Relaxed structures from a DFT study of acetylacetone (enol) adsorbed on fluorinated rutile GeO2(110), with 5.6 terminal F and 5.6 bridging F per nm²

They can include metastable forms and reference structures, such as a clean host or a free molecule. Learned potentials proposed many of the starting structures, and made any amorphous part.

A slab (C5F24Ge48H8O86), relaxed in r2SCAN+rVV10 with the first 78 atoms held:
171
Lattice="10.6193 0 0 3.3333 10.0826 0 0 0 34" pbc="T T F"
F 0.001 0 5
F 2.326 1.68 5
F 4.652 3.361 5
F 6.977 5.042 5
F 9.302 6.722 5
F 11.627 8.402 5
F 6.473 0.841 5.663
F 8.798 2.521 5.663
F 11.123 4.201 5.662
F 2.83 5.882 5.662
F 5.155 7.562 5.662
F 7.481 9.243 5.663
Ge 0 0.001 6.717
Ge 2.326 1.681 6.717
Ge 4.651 3.361 6.717
Ge 6.977 5.042 6.717
Ge 9.302 6.722 6.717
Ge 11.627 8.403 6.717
O 8.725 0.173 6.83
O 4.22 1.508 6.831
O 11.05 1.853 6.83
O 6.546 3.189 6.831
O 2.756 3.534 6.83
O 8.871 4.869 6.831
O 5.082 5.214 6.83
O 11.197 6.55 6.83
O 7.407 6.895 6.83
O 2.903 8.23 6.83
O 9.733 8.575 6.83
O 5.228 9.91 6.83
Ge 5.31 0.001 6.934
Ge 7.635 1.681 6.933
Ge 9.961 3.361 6.933
Ge 1.667 5.042 6.933
Ge 3.992 6.722 6.933
Ge 6.318 8.403 6.933
O 6.473 0.841 8.081
O 8.798 2.521 8.082
O 11.123 4.201 8.081
O 2.829 5.882 8.081
O 5.155 7.562 8.081
O 7.48 9.243 8.081
O 0.001 0 8.687
O 2.326 1.681 8.687
O 4.651 3.361 8.687
O 6.977 5.042 8.687
O 9.302 6.722 8.687
O 11.628 8.402 8.687
Ge 1.163 0.841 9.883
Ge 3.489 2.521 9.883
Ge 5.814 4.201 9.883
Ge 8.139 5.882 9.883
Ge 10.465 7.562 9.883
Ge 12.79 9.243 9.883
O 8.341 0.704 9.957
Ge 6.473 0.841 10.008
O 4.604 0.977 9.957
O 10.666 2.385 9.957
Ge 8.798 2.521 10.009
O 6.93 2.657 9.957
O 2.373 4.065 9.957
Ge 11.123 4.201 10.009
O 9.255 4.338 9.958
O 4.698 5.745 9.957
Ge 2.83 5.882 10.008
O 11.581 6.018 9.957
O 7.023 7.426 9.957
Ge 5.155 7.562 10.008
O 3.287 7.699 9.958
O 9.349 9.106 9.957
Ge 7.481 9.243 10.008
O 5.612 9.379 9.957
O 0 0.001 11.112
O 2.326 1.681 11.112
O 4.651 3.361 11.112
O 6.976 5.042 11.112
O 9.302 6.722 11.112
O 11.627 8.403 11.112
O 6.473 0.841 11.886
O 8.798 2.521 11.887
O 11.123 4.201 11.887
O 2.829 5.882 11.886
O 5.154 7.563 11.886
O 7.481 9.244 11.886
Ge 0 0.001 12.986
O 8.751 0.137 13.042
O 4.194 1.545 13.042
Ge 2.326 1.681 12.987
O 11.077 1.817 13.042
O 6.519 3.225 13.041
Ge 4.651 3.362 12.987
O 2.783 3.498 13.041
O 8.845 4.905 13.04
Ge 6.976 5.042 12.989
O 5.107 5.178 13.041
O 11.17 6.586 13.042
Ge 9.301 6.722 12.987
O 7.433 6.859 13.039
O 2.877 8.267 13.042
Ge 11.627 8.403 12.985
O 9.759 8.539 13.041
O 5.202 9.947 13.042
Ge 5.311 0.001 13.112
Ge 7.635 1.682 13.114
Ge 9.96 3.362 13.115
Ge 12.285 5.041 13.113
Ge 3.992 6.722 13.11
Ge 6.318 8.403 13.11
O 6.472 0.841 14.311
O 8.797 2.522 14.313
O 11.123 4.202 14.312
O 2.83 5.882 14.309
O 5.156 7.562 14.31
O 7.48 9.242 14.31
O 0 0.002 14.916
O 2.326 1.683 14.917
O 4.651 3.362 14.916
O 6.977 5.043 14.916
O 9.298 6.721 14.913
O 11.626 8.405 14.915
Ge 1.162 0.843 16.061
Ge 3.489 2.523 16.064
Ge 5.812 4.202 16.064
Ge 8.141 5.879 16.071
Ge 10.464 7.562 16.055
Ge 12.789 9.245 16.06
O 8.367 0.668 16.171
O 4.577 1.013 16.172
O 10.692 2.349 16.171
O 6.902 2.691 16.174
O 2.4 4.031 16.171
O 9.23 4.374 16.176
O 4.72 5.713 16.172
O 11.556 6.055 16.167
O 7.048 7.391 16.18
O 3.258 7.737 16.165
O 9.372 9.073 16.168
O 5.586 9.416 16.168
Ge 6.472 0.842 16.277
Ge 8.797 2.522 16.283
Ge 11.124 4.203 16.283
Ge 2.828 5.883 16.271
Ge 5.153 7.564 16.268
Ge 7.48 9.244 16.271
F 0.001 0 17.337
F 2.324 1.68 17.337
F 4.647 3.361 17.336
F 6.967 5.037 17.327
F 9.316 6.738 17.326
F 11.628 8.405 17.335
F 6.471 0.826 18
F 8.797 2.513 18.001
F 11.137 4.199 18
F 2.825 5.894 17.997
F 5.137 7.575 17.993
F 7.475 9.246 17.997
H 9.131 8.558 19.614
O 8.369 5.631 19.669
H 7.003 5.032 19.775
O 5.995 5.064 20.001
H 3.802 6.545 20.044
H 10.246 7.235 20.057
C 8.176 6.751 20.205
C 9.308 7.728 20.305
C 5.823 6.246 20.544
C 6.887 7.112 20.698
C 4.43 6.56 20.938
H 6.726 8.085 21.14
H 9.363 8.158 21.306
H 4.36 7.533 21.418
H 4.053 5.786 21.609

A slab (C5F24Ge48H8O86), relaxed in r2SCAN+rVV10 with the first 78 atoms held:
171
Lattice="10.6193 0 0 3.3333 10.0826 0 0 0 34" pbc="T T F"
F 0.001 0 5
F 2.326 1.68 5
F 4.652 3.361 5
F 6.977 5.042 5
F 9.302 6.722 5
F 11.627 8.402 5
F 6.473 0.841 5.663
F 8.798 2.521 5.663
F 11.123 4.201 5.662
F 2.83 5.882 5.662
F 5.155 7.562 5.662
F 7.481 9.243 5.663
Ge 0 0.001 6.717
Ge 2.326 1.681 6.717
Ge 4.651 3.361 6.717
Ge 6.977 5.042 6.717
Ge 9.302 6.722 6.717
Ge 11.627 8.403 6.717
O 8.725 0.173 6.83
O 4.22 1.508 6.831
O 11.05 1.853 6.83
O 6.546 3.189 6.831
O 2.756 3.534 6.83
O 8.871 4.869 6.831
O 5.082 5.214 6.83
O 11.197 6.55 6.83
O 7.407 6.895 6.83
O 2.903 8.23 6.83
O 9.733 8.575 6.83
O 5.228 9.91 6.83
Ge 5.31 0.001 6.934
Ge 7.635 1.681 6.933
Ge 9.961 3.361 6.933
Ge 1.667 5.042 6.933
Ge 3.992 6.722 6.933
Ge 6.318 8.403 6.933
O 6.473 0.841 8.081
O 8.798 2.521 8.082
O 11.123 4.201 8.081
O 2.829 5.882 8.081
O 5.155 7.562 8.081
O 7.48 9.243 8.081
O 0.001 0 8.687
O 2.326 1.681 8.687
O 4.651 3.361 8.687
O 6.977 5.042 8.687
O 9.302 6.722 8.687
O 11.628 8.402 8.687
Ge 1.163 0.841 9.883
Ge 3.489 2.521 9.883
Ge 5.814 4.201 9.883
Ge 8.139 5.882 9.883
Ge 10.465 7.562 9.883
Ge 12.79 9.243 9.883
O 8.341 0.704 9.957
Ge 6.473 0.841 10.008
O 4.604 0.977 9.957
O 10.666 2.385 9.957
Ge 8.798 2.521 10.009
O 6.93 2.657 9.957
O 2.373 4.065 9.957
Ge 11.123 4.201 10.009
O 9.255 4.338 9.958
O 4.698 5.745 9.957
Ge 2.83 5.882 10.008
O 11.581 6.018 9.957
O 7.023 7.426 9.957
Ge 5.155 7.562 10.008
O 3.287 7.699 9.958
O 9.349 9.106 9.957
Ge 7.481 9.243 10.008
O 5.612 9.379 9.957
O 0 0.001 11.112
O 2.326 1.681 11.112
O 4.651 3.361 11.112
O 6.976 5.042 11.112
O 9.302 6.722 11.112
O 11.627 8.403 11.112
O 6.473 0.842 11.886
O 8.798 2.521 11.886
O 11.124 4.201 11.887
O 2.829 5.882 11.886
O 5.154 7.562 11.885
O 7.48 9.244 11.885
Ge 0 0.001 12.985
O 8.751 0.137 13.041
O 4.194 1.545 13.042
Ge 2.326 1.682 12.986
O 11.077 1.818 13.042
O 6.519 3.225 13.042
Ge 4.651 3.362 12.987
O 2.783 3.498 13.042
O 8.844 4.905 13.04
Ge 6.977 5.042 12.988
O 5.108 5.178 13.041
O 11.17 6.586 13.04
Ge 9.301 6.722 12.989
O 7.433 6.859 13.04
O 2.876 8.267 13.041
Ge 11.627 8.402 12.986
O 9.758 8.54 13.04
O 5.202 9.947 13.041
Ge 5.31 0.001 13.11
Ge 7.636 1.682 13.112
Ge 9.961 3.362 13.114
Ge 1.666 5.043 13.114
Ge 3.991 6.722 13.112
Ge 6.317 8.402 13.11
O 6.472 0.841 14.31
O 8.798 2.522 14.311
O 11.123 4.203 14.313
O 2.829 5.882 14.311
O 5.155 7.563 14.309
O 7.481 9.243 14.309
O 10.619 0.003 14.914
O 2.326 1.683 14.916
O 4.652 3.363 14.917
O 6.977 5.043 14.917
O 9.3 6.721 14.915
O 11.625 8.403 14.912
Ge 1.162 0.843 16.059
Ge 3.488 2.524 16.061
Ge 5.815 4.204 16.065
Ge 8.136 5.882 16.069
Ge 10.465 7.561 16.063
Ge 12.79 9.243 16.056
O 8.366 0.67 16.168
O 4.578 1.014 16.171
O 10.693 2.349 16.171
O 6.903 2.692 16.174
O 2.398 4.03 16.172
O 9.228 4.372 16.175
O 4.724 5.712 16.169
O 11.556 6.055 16.172
O 7.046 7.393 16.172
O 3.261 7.736 16.166
O 9.373 9.072 16.174
O 5.585 9.418 16.166
Ge 6.472 0.842 16.271
Ge 8.798 2.522 16.279
Ge 11.123 4.203 16.281
Ge 2.83 5.883 16.28
Ge 5.154 7.564 16.271
Ge 7.479 9.244 16.269
F 0.002 0.002 17.335
F 2.326 1.68 17.336
F 4.649 3.361 17.337
F 6.968 5.039 17.335
F 9.302 6.723 17.323
F 11.638 8.416 17.329
F 6.472 0.835 17.997
F 8.8 2.503 18
F 11.122 4.202 18.001
F 2.838 5.883 17.999
F 5.148 7.575 17.994
F 7.467 9.252 17.994
H 11.379 9.964 19.623
H 9.698 6.743 19.677
O 10.546 7.326 19.738
O 8.215 6.497 19.858
H 6.058 8.611 20.216
C 10.155 8.412 20.37
C 7.879 7.55 20.451
H 5.854 6.895 20.609
C 11.205 9.441 20.568
C 6.447 7.783 20.813
C 8.848 8.554 20.775
H 12.142 8.969 20.866
H 7.569 0.098 21.305
H 8.543 9.457 21.283
H 6.36 8.068 21.864

A slab (C5F24Ge48H8O86), relaxed in r2SCAN+rVV10 with the first 78 atoms held:
171
Lattice="10.6193 0 0 3.3333 10.0826 0 0 0 34" pbc="T T F"
F 0.001 0 5
F 2.326 1.68 5
F 4.652 3.361 5
F 6.977 5.042 5
F 9.302 6.722 5
F 11.627 8.402 5
F 6.473 0.841 5.663
F 8.798 2.521 5.663
F 11.123 4.201 5.662
F 2.83 5.882 5.662
F 5.155 7.562 5.662
F 7.481 9.243 5.663
Ge 0 0.001 6.717
Ge 2.326 1.681 6.717
Ge 4.651 3.361 6.717
Ge 6.977 5.042 6.717
Ge 9.302 6.722 6.717
Ge 11.627 8.403 6.717
O 8.725 0.173 6.83
O 4.22 1.508 6.831
O 11.05 1.853 6.83
O 6.546 3.189 6.831
O 2.756 3.534 6.83
O 8.871 4.869 6.831
O 5.082 5.214 6.83
O 11.197 6.55 6.83
O 7.407 6.895 6.83
O 2.903 8.23 6.83
O 9.733 8.575 6.83
O 5.228 9.91 6.83
Ge 5.31 0.001 6.934
Ge 7.635 1.681 6.933
Ge 9.961 3.361 6.933
Ge 1.667 5.042 6.933
Ge 3.992 6.722 6.933
Ge 6.318 8.403 6.933
O 6.473 0.841 8.081
O 8.798 2.521 8.082
O 11.123 4.201 8.081
O 2.829 5.882 8.081
O 5.155 7.562 8.081
O 7.48 9.243 8.081
O 0.001 0 8.687
O 2.326 1.681 8.687
O 4.651 3.361 8.687
O 6.977 5.042 8.687
O 9.302 6.722 8.687
O 11.628 8.402 8.687
Ge 1.163 0.841 9.883
Ge 3.489 2.521 9.883
Ge 5.814 4.201 9.883
Ge 8.139 5.882 9.883
Ge 10.465 7.562 9.883
Ge 12.79 9.243 9.883
O 8.341 0.704 9.957
Ge 6.473 0.841 10.008
O 4.604 0.977 9.957
O 10.666 2.385 9.957
Ge 8.798 2.521 10.009
O 6.93 2.657 9.957
O 2.373 4.065 9.957
Ge 11.123 4.201 10.009
O 9.255 4.338 9.958
O 4.698 5.745 9.957
Ge 2.83 5.882 10.008
O 11.581 6.018 9.957
O 7.023 7.426 9.957
Ge 5.155 7.562 10.008
O 3.287 7.699 9.958
O 9.349 9.106 9.957
Ge 7.481 9.243 10.008
O 5.612 9.379 9.957
O 0 0.001 11.112
O 2.326 1.681 11.112
O 4.651 3.361 11.112
O 6.976 5.042 11.112
O 9.302 6.722 11.112
O 11.627 8.403 11.112
O 6.472 0.842 11.886
O 8.798 2.521 11.887
O 11.123 4.202 11.886
O 2.828 5.883 11.886
O 5.154 7.564 11.886
O 7.48 9.244 11.885
Ge 0 0.001 12.986
O 8.751 0.137 13.04
O 4.194 1.545 13.043
Ge 2.326 1.682 12.987
O 11.077 1.818 13.04
O 6.519 3.225 13.041
Ge 4.651 3.362 12.988
O 2.783 3.498 13.04
O 8.844 4.906 13.042
Ge 6.976 5.042 12.99
O 5.107 5.179 13.039
O 11.17 6.586 13.042
Ge 9.301 6.722 12.987
O 7.433 6.859 13.039
O 2.876 8.267 13.043
Ge 11.627 8.403 12.987
O 9.758 8.539 13.039
O 5.202 9.947 13.043
Ge 5.311 0.002 13.111
Ge 7.635 1.682 13.114
Ge 9.96 3.362 13.114
Ge 1.666 5.041 13.112
Ge 3.992 6.722 13.111
Ge 6.318 8.403 13.11
O 6.473 0.84 14.311
O 8.798 2.521 14.312
O 11.124 4.201 14.31
O 2.831 5.881 14.31
O 5.156 7.561 14.31
O 7.481 9.241 14.309
O 10.617 0.005 14.915
O 2.325 1.685 14.916
O 4.651 3.366 14.915
O 6.973 5.043 14.917
O 9.298 6.724 14.914
O 11.624 8.406 14.915
Ge 1.162 0.843 16.06
Ge 3.49 2.524 16.061
Ge 5.811 4.202 16.072
Ge 8.139 5.883 16.064
Ge 10.462 7.562 16.061
Ge 12.789 9.245 16.059
O 8.366 0.669 16.173
O 4.577 1.012 16.166
O 10.693 2.35 16.173
O 6.902 2.692 16.172
O 2.398 4.032 16.173
O 9.232 4.375 16.169
O 4.722 5.713 16.178
O 11.554 6.055 16.164
O 7.047 7.393 16.175
O 3.259 7.737 16.162
O 9.372 9.071 16.172
O 5.585 9.418 16.163
Ge 6.471 0.842 16.279
Ge 8.797 2.523 16.279
Ge 11.123 4.203 16.278
Ge 2.829 5.884 16.272
Ge 5.153 7.565 16.272
Ge 7.479 9.244 16.268
F 0.001 -0.001 17.335
F 2.325 1.68 17.335
F 4.642 3.352 17.331
F 6.987 5.037 17.324
F 9.31 6.727 17.331
F 11.629 8.403 17.335
F 6.469 0.831 18
F 8.799 2.522 17.999
F 11.129 4.205 17.999
F 2.816 5.903 17.994
F 5.141 7.585 17.994
F 7.469 9.253 17.994
H 6.85 5.542 19.561
O 5.498 4.919 19.668
O 7.56 6.268 19.756
H 8.029 8.851 20.19
H 3.123 4.613 20.394
C 4.948 5.716 20.466
H 2.923 6.365 20.588
C 6.959 7.079 20.598
C 3.525 5.5 20.875
C 5.665 6.833 20.999
C 7.775 8.23 21.052
H 8.713 7.87 21.478
H 5.182 7.507 21.692
H 7.244 8.831 21.786
H 3.459 5.402 21.961

A slab (C5F24Ge48H8O86), relaxed in r2SCAN+rVV10 with the first 78 atoms held:
171
Lattice="10.6193 0 0 3.3333 10.0826 0 0 0 34" pbc="T T F"
F 0.001 0 5
F 2.326 1.68 5
F 4.652 3.361 5
F 6.977 5.042 5
F 9.302 6.722 5
F 11.627 8.402 5
F 6.473 0.841 5.663
F 8.798 2.521 5.663
F 11.123 4.201 5.662
F 2.83 5.882 5.662
F 5.155 7.562 5.662
F 7.481 9.243 5.663
Ge 0 0.001 6.717
Ge 2.326 1.681 6.717
Ge 4.651 3.361 6.717
Ge 6.977 5.042 6.717
Ge 9.302 6.722 6.717
Ge 11.627 8.403 6.717
O 8.725 0.173 6.83
O 4.22 1.508 6.831
O 11.05 1.853 6.83
O 6.546 3.189 6.831
O 2.756 3.534 6.83
O 8.871 4.869 6.831
O 5.082 5.214 6.83
O 11.197 6.55 6.83
O 7.407 6.895 6.83
O 2.903 8.23 6.83
O 9.733 8.575 6.83
O 5.228 9.91 6.83
Ge 5.31 0.001 6.934
Ge 7.635 1.681 6.933
Ge 9.961 3.361 6.933
Ge 1.667 5.042 6.933
Ge 3.992 6.722 6.933
Ge 6.318 8.403 6.933
O 6.473 0.841 8.081
O 8.798 2.521 8.082
O 11.123 4.201 8.081
O 2.829 5.882 8.081
O 5.155 7.562 8.081
O 7.48 9.243 8.081
O 0.001 0 8.687
O 2.326 1.681 8.687
O 4.651 3.361 8.687
O 6.977 5.042 8.687
O 9.302 6.722 8.687
O 11.628 8.402 8.687
Ge 1.163 0.841 9.883
Ge 3.489 2.521 9.883
Ge 5.814 4.201 9.883
Ge 8.139 5.882 9.883
Ge 10.465 7.562 9.883
Ge 12.79 9.243 9.883
O 8.341 0.704 9.957
Ge 6.473 0.841 10.008
O 4.604 0.977 9.957
O 10.666 2.385 9.957
Ge 8.798 2.521 10.009
O 6.93 2.657 9.957
O 2.373 4.065 9.957
Ge 11.123 4.201 10.009
O 9.255 4.338 9.958
O 4.698 5.745 9.957
Ge 2.83 5.882 10.008
O 11.581 6.018 9.957
O 7.023 7.426 9.957
Ge 5.155 7.562 10.008
O 3.287 7.699 9.958
O 9.349 9.106 9.957
Ge 7.481 9.243 10.008
O 5.612 9.379 9.957
O 0 0.001 11.112
O 2.326 1.681 11.112
O 4.651 3.361 11.112
O 6.976 5.042 11.112
O 9.302 6.722 11.112
O 11.627 8.403 11.112
O 6.473 0.84 11.887
O 8.799 2.521 11.887
O 11.124 4.201 11.887
O 2.83 5.881 11.888
O 5.155 7.561 11.887
O 7.481 9.242 11.887
Ge 0.001 0 12.986
O 8.751 0.137 13.043
O 4.194 1.544 13.042
Ge 2.326 1.68 12.986
O 11.077 1.817 13.044
O 6.52 3.224 13.041
Ge 4.652 3.361 12.987
O 2.783 3.497 13.044
O 8.845 4.905 13.042
Ge 6.976 5.041 12.986
O 5.108 5.177 13.043
O 11.171 6.586 13.042
Ge 9.303 6.722 12.985
O 7.435 6.858 13.044
O 2.877 8.266 13.042
Ge 11.628 8.402 12.986
O 9.76 8.539 13.044
O 5.202 9.946 13.042
Ge 5.309 -0.001 13.112
Ge 7.636 1.681 13.111
Ge 9.962 3.362 13.113
Ge 1.668 5.042 13.114
Ge 3.993 6.721 13.114
Ge 6.318 8.402 13.114
O 6.472 0.841 14.312
O 8.797 2.522 14.312
O 11.123 4.201 14.313
O 2.83 5.881 14.314
O 5.155 7.562 14.314
O 7.481 9.244 14.312
O 2.326 1.677 14.917
O 4.654 3.359 14.917
O 6.977 5.038 14.916
O 9.305 6.721 14.916
O 11.63 8.402 14.918
O 3.334 10.081 14.918
Ge 1.163 0.838 16.063
Ge 3.487 2.52 16.059
Ge 5.814 4.201 16.066
Ge 8.14 5.882 16.057
Ge 10.468 7.561 16.062
Ge 12.793 9.24 16.064
O 8.368 0.667 16.171
O 4.58 1.011 16.177
O 10.692 2.347 16.173
O 6.904 2.692 16.179
O 2.396 4.027 16.171
O 9.229 4.372 16.176
O 4.726 5.707 16.171
O 11.555 6.053 16.175
O 7.053 7.391 16.169
O 3.263 7.733 16.175
O 9.377 9.07 16.172
O 5.587 9.413 16.176
Ge 6.475 0.838 16.27
Ge 8.8 2.519 16.271
Ge 11.124 4.201 16.279
Ge 2.831 5.88 16.282
Ge 5.157 7.56 16.281
Ge 7.481 9.241 16.277
F 0 -0.001 17.339
F 2.322 1.677 17.337
F 4.644 3.358 17.337
F 6.983 5.047 17.336
F 9.306 6.724 17.336
F 11.629 8.403 17.338
F 6.482 0.836 17.997
F 8.796 2.514 17.998
F 11.116 4.198 18.001
F 2.834 5.874 17.999
F 5.165 7.553 18
F 7.489 9.242 18
H 4.662 1.495 19.428
H 8.698 4.38 19.533
H 6.748 2.836 19.609
H 8.346 6.125 19.758
H 3.092 2.252 19.876
C 6.165 3.635 20.045
C 4.135 2.108 20.158
C 8.219 5.122 20.167
C 4.782 3.441 20.375
C 6.774 4.843 20.363
O 4.109 4.367 20.882
O 6.087 5.811 20.901
H 5.121 5.429 20.99
H 4.138 1.568 21.109
H 8.714 5.118 21.143

A slab (C5F24Ge48H8O86), relaxed in r2SCAN+rVV10 with the first 78 atoms held:
171
Lattice="10.6193 0 0 3.3333 10.0826 0 0 0 34" pbc="T T F"
F 0.001 0 5
F 2.326 1.68 5
F 4.652 3.361 5
F 6.977 5.042 5
F 9.302 6.722 5
F 11.627 8.402 5
F 6.473 0.841 5.663
F 8.798 2.521 5.663
F 11.123 4.201 5.662
F 2.83 5.882 5.662
F 5.155 7.562 5.662
F 7.481 9.243 5.663
Ge 0 0.001 6.717
Ge 2.326 1.681 6.717
Ge 4.651 3.361 6.717
Ge 6.977 5.042 6.717
Ge 9.302 6.722 6.717
Ge 11.627 8.403 6.717
O 8.725 0.173 6.83
O 4.22 1.508 6.831
O 11.05 1.853 6.83
O 6.546 3.189 6.831
O 2.756 3.534 6.83
O 8.871 4.869 6.831
O 5.082 5.214 6.83
O 11.197 6.55 6.83
O 7.407 6.895 6.83
O 2.903 8.23 6.83
O 9.733 8.575 6.83
O 5.228 9.91 6.83
Ge 5.31 0.001 6.934
Ge 7.635 1.681 6.933
Ge 9.961 3.361 6.933
Ge 1.667 5.042 6.933
Ge 3.992 6.722 6.933
Ge 6.318 8.403 6.933
O 6.473 0.841 8.081
O 8.798 2.521 8.082
O 11.123 4.201 8.081
O 2.829 5.882 8.081
O 5.155 7.562 8.081
O 7.48 9.243 8.081
O 0.001 0 8.687
O 2.326 1.681 8.687
O 4.651 3.361 8.687
O 6.977 5.042 8.687
O 9.302 6.722 8.687
O 11.628 8.402 8.687
Ge 1.163 0.841 9.883
Ge 3.489 2.521 9.883
Ge 5.814 4.201 9.883
Ge 8.139 5.882 9.883
Ge 10.465 7.562 9.883
Ge 12.79 9.243 9.883
O 8.341 0.704 9.957
Ge 6.473 0.841 10.008
O 4.604 0.977 9.957
O 10.666 2.385 9.957
Ge 8.798 2.521 10.009
O 6.93 2.657 9.957
O 2.373 4.065 9.957
Ge 11.123 4.201 10.009
O 9.255 4.338 9.958
O 4.698 5.745 9.957
Ge 2.83 5.882 10.008
O 11.581 6.018 9.957
O 7.023 7.426 9.957
Ge 5.155 7.562 10.008
O 3.287 7.699 9.958
O 9.349 9.106 9.957
Ge 7.481 9.243 10.008
O 5.612 9.379 9.957
O 0 0.001 11.112
O 2.326 1.681 11.112
O 4.651 3.361 11.112
O 6.976 5.042 11.112
O 9.302 6.722 11.112
O 11.627 8.403 11.112
O 6.472 0.841 11.889
O 8.797 2.521 11.889
O 11.122 4.201 11.889
O 2.829 5.883 11.888
O 5.156 7.564 11.889
O 7.48 9.243 11.889
Ge 0 0.001 12.985
O 8.751 0.137 13.044
O 4.193 1.545 13.046
Ge 2.325 1.681 12.985
O 11.076 1.818 13.044
O 6.52 3.226 13.046
Ge 4.651 3.362 12.985
O 2.782 3.499 13.043
O 8.845 4.905 13.046
Ge 6.976 5.043 12.985
O 5.108 5.179 13.043
O 11.171 6.585 13.046
Ge 9.302 6.723 12.986
O 7.434 6.859 13.044
O 2.876 8.266 13.046
Ge 11.627 8.403 12.985
O 9.759 8.539 13.045
O 5.201 9.947 13.047
Ge 5.309 0.001 13.114
Ge 7.635 1.681 13.114
Ge 9.959 3.36 13.114
Ge 1.666 5.041 13.108
Ge 3.994 6.724 13.109
Ge 6.319 8.403 13.116
O 6.473 0.841 14.315
O 8.8 2.52 14.316
O 11.126 4.201 14.315
O 2.83 5.88 14.311
O 5.155 7.56 14.316
O 7.48 9.242 14.317
O 10.617 0.003 14.92
O 2.322 1.687 14.919
O 4.648 3.367 14.916
O 6.974 5.047 14.919
O 9.301 6.723 14.921
O 11.625 8.404 14.92
Ge 1.162 0.84 16.063
Ge 3.49 2.52 16.062
Ge 5.817 4.202 16.06
Ge 8.137 5.885 16.067
Ge 10.461 7.567 16.064
Ge 12.786 9.246 16.064
O 8.366 0.67 16.179
O 4.577 1.015 16.17
O 10.693 2.352 16.183
O 6.906 2.695 16.172
O 2.4 4.035 16.19
O 9.229 4.375 16.175
O 4.717 5.709 16.187
O 11.557 6.056 16.175
O 7.046 7.391 16.182
O 3.257 7.734 16.173
O 9.374 9.073 16.177
O 5.582 9.415 16.175
Ge 6.471 0.843 16.276
Ge 8.797 2.522 16.28
Ge 11.12 4.204 16.27
Ge 2.827 5.887 16.254
Ge 5.155 7.565 16.279
Ge 7.479 9.245 16.283
F 2.325 1.679 17.338
F 4.662 3.356 17.329
F 6.978 5.041 17.338
F 9.305 6.723 17.341
F 11.626 8.402 17.341
F 13.95 10.082 17.342
F 6.469 0.849 17.998
F 8.801 2.525 18.004
F 11.119 4.218 17.999
F 2.81 5.907 18.001
F 5.133 7.558 18.004
F 7.473 9.251 18.001
H 4.039 5.424 19.3
H 11.298 2.341 19.502
H 2.358 4 19.586
O 4.77 4.952 19.736
H 5.797 2.164 19.972
C 3.091 3.321 20.008
H 0.994 0.667 20.086
C 4.388 3.737 20.134
C 1.149 1.729 20.272
C 2.634 2.006 20.397
C 5.512 2.944 20.684
O 3.371 1.121 20.821
H 6.365 3.594 20.865
H 0.679 1.976 21.228
H 5.211 2.422 21.591
